Simulation summary

With PBEsol, we obtain for Sr2Ca2AsBiO in I4mm ((110) in-plane biaxial strain of +3%) an electron band mass of 0.20 m₀.
Calculations on CdCN2 in P63/mmc with LAK (remark: doubtful) yield an electron band mass of 0.63 m₀.
With M06-SX, we obtain for the strontium cadmium hydride Sr2CdH6 in P-3m1 an electron band mass of 0.34 m₀.
With PBEsol, we obtain for SnK2BrI3 in I4mm an electron band mass of 0.14 m₀.